First-principles data

Crystal	Symmetry	Case	Functional	Ca–Sb nearest-neighbour bond length for charge 0 [angstrom]	Ca off-site displacement, q = 0 [angstrom]
tetragonal GaAlSb2	P-4m2, no. 115	Ca_{Ga} center, alloy with an ordered atomic arrangement	HSE	2.96	0.45